{"formula": "Al5As3Sb2", "sg": "I-4m2", "xc": "PBEsol", "bulk modulus K [GPa]": 64}